First-principles data

HISS predicts that the (010) Sc6ZnSe5 surface [No. 12] (d_slab = 5.7 Å) has a theoretical band gap of 0.00 eV.